First-principles data

[PBEsol] Ba₂Al (space group P-62m), (10-10) surface, 15.2 Å thick film: γ_surf = 0.4 J/m^2
[mBEEF] SrZnSi (space group P6₃/mmc), neutral Sr vacancy defect (VSr), supercell size: 24 atoms, reference: pure elements (remark: doubtful: it includes the strain energy of another functional's geometry): formation enthalpy = 3.4 eV
[HSE06] Ti2TaNb8, (001) film, about 12 Å thick (on the ordered crystal's own axes), with Sc for the outermost Nb: vacuum work function = 3.1 eV
[r2SCAN] chalcopyrite CdSiAs₂, Tl-on-Cd substitution (TlCd), x_Tl = 25%: lattice parameter a = 6.021 angstrom, cell parameter along the c axis = 10.86 angstrom, average distance from the dopant site to its 4 nearest neighbors = 2.785 angstrom, lattice volume change on a per-atom basis = 2.650 %
[r2SCAN+SOC] Zr₂Ti₂NbN₅ (space group R3m), neutral Zr-on-Nb antisite defect (ZrNb), supercell size: 40 atoms, reference: pure elements (remark: doubtful: the cells may differ in a second way, such as a distortion that only some of them made, so their differences needn't come from the stated change): formation enthalpy = -1.6 eV
[PBEsol] Cd₂HgS₂Te (space group I-4m2), Zn-on-Cd substitution (ZnCd), site fraction 1/10: calculated energy gap between occupied and unoccupied states = 0.106 eV
[vdW-DF2] LaScGeO5 (space group C2/c) (remark: doubtful: it includes the strain energy of another functional's geometry): ΔHf = -3.1 eV per atom
[HSE06] Zn2SSe (space group Pmc21), Cu substituting for Zn (site 3 of 4), 1 in 16 (remark: doubtful: it includes the strain energy of another functional's geometry): substitution energy = 2.0 eV
[LDA] Rb₂Hg₄ScAlTe₈ (space group P222): calculated bandgap energy = 1.0 eV
[HISS] Ca4Cd3Ag (space group Im-3m): near-Fermi-level density of states (DOS, window half-width ≈ 0.4 eV) = 0.592 states/eV per atom, alloy formation enthalpy from the Pm-3m parent compounds CaAg and CaCd = 14.91 meV atom⁻¹
[rVV10] Pd₃Nb₆S₁₆Br₂ (space group P1), middle dopant pair (remark: doubtful: the reference from which the result counts may be unsound): defect–defect interaction energy (negative if attractive) = -0.206 eV
[r2SCAN] Hf₂TiTaN (space group P4/mmm), neutral Ta vacancy defect (VTa), supercell size: 40 atoms, reference: pure elements: formation enthalpy = 1.9 eV
[r2SCAN] Pt₃Te₈ (space group R-3), neutral Pt vacancy defect (VPt), 33-atom simulation cell: average outward displacement of the defect's nearest neighbors = -0.048 angstrom, maximum atomic displacement in the host lattice = 0.188 angstrom
[MACE-MPA-0 (machine-learned potential)] Rb₂K₂LiAgAs₂ (space group P-1): bulk modulus B = 18 GPa
[rev-vdW-DF2] Ba₂TlNbO₆ (space group R-3), Sr-on-Ba substitution (SrBa), site fraction 1/8: calculated largest eigenvalue gap in the neighborhood of the Fermi level = 1.969 eV, calculated energy gap between occupied and unoccupied states = 1.969 eV
[r2SCAN] TaSb (space group P2₁3): near-Fermi-level density of states (DOS, window half-width ≈ 0.4 eV) = 0.648 states/eV per atom, isotropic shear modulus μ (Hill approximation) = 67.20 GPa, Young's modulus (Voigt–Reuss–Hill average) = 176.1 GPa, elastic stiffness coefficient c11 = 249.6 GPa, elastic stiffness coefficient c12 = 107.3 GPa, elastic stiffness coefficient c44 = 64.68 GPa
[rev-vdW-DF2] HfTaV₂S₈ (space group P2/m), two-dimensional structure, 1-layer: near-Fermi-level density of states (DOS, window half-width ≈ 0.2 eV) = 0.516 states/eV per atom, spin polarization near EF = 45.51 %, maximum site-projected spin moment = 1.109 μ_B
[HSE06] GaAl2PSb2 (space group Cm), (010) surface, 8.4 Å film: electron affinity (EA) = 4.0 eV
[r2SCAN0] Ni₂SnO₄ (space group Fd-3m): magnetization M = 0.6 μB per atom
[HSE06] Ti₅NbAl₂C₄ (space group P-3m1): ΔHf = -0.9 eV per atom
[MACE-MPA-0 (machine-learned potential)] Ti₄FeZn (space group P4/mmm), (101) surface, 11.3 Å thick film: γ_surf = 2.0 J/m^2
[HSEsol] MgAgBi (space group F-43m), (110) surface, 11.7 Å thick film: near-Fermi-level density of states (DOS, window half-width ≈ 0.2 eV) = 0.102 states/eV per atom
[HSE12] Ga3Al3As4Sb2 (space group P3m1): calculated largest eigenvalue gap in the neighborhood of the Fermi level = 0.797 eV, calculated energy gap between occupied and unoccupied states = 0.797 eV
[r2SCAN] Ag₂AuIn (space group P3m1), (11-20) surface, 9.0 Å thick film: vacuum work function = 4.2 eV
[PBEsol] Zr₂Ge (space group P4/nmm), (001) surface, 7.7 Å thick film: near-Fermi-level density of states (DOS, window half-width ≈ 0.2 eV) = 1.433 states/eV per atom
[PBEsol] IrRhZnSn, film, in (110) orientation,, about 9 Å thick, with ruthenium in place of the outermost iridium: mean nearest-neighbour (NN) spacing = 2.620 angstrom, thickness between the outermost atoms = 6.893 angstrom, distance from a substituted site to the nearest host atom in the film = 2.580 angstrom
[HSE06] Sc₂Ga₂AlN₅ (space group C2/m), neutral Al-on-Sc antisite defect (AlSc), 30-atom simulation cell: calculated largest eigenvalue gap in the neighborhood of the Fermi level = 3.100 eV, calculated energy gap between occupied and unoccupied states = 3.100 eV
[LDA+SOC] HfAuAl (space group P-6m2), (11-20) surface, 11.0 Å film: near-Fermi-level density of states (DOS, window half-width ≈ 0.2 eV) = 0.787 states/eV per atom
[r2SCAN+rVV10] ScZrPd₆ (space group P4/mmm), Ti-on-Zr substitution (TiZr), site fraction 1/4 (remark: doubtful: it includes the strain energy of another functional's geometry): substitution energy = 0.9 eV
[r2SCAN+SOC] ScPd₇Ga₂ (space group I4/mmm), (100) surface, 8.0 Å thick film: near-Fermi-level density of states (DOS, window half-width ≈ 0.2 eV) = 0.338 states/eV per atom
[LDA] NiCu₃ (space group C2/m), neutral Cu vacancy defect (VCu) (site 3 of 3), copper-rich, 32 atoms/cell (remark: doubtful: it includes the strain energy of another functional's geometry): formation enthalpy = 1.7 eV
[MS1] VRh₂Pt (space group Ama2), (100) surface, 4.3 Å thick film (remark: doubtful: it includes the strain energy of another functional's geometry): γ_surf = 2.3 J/m^2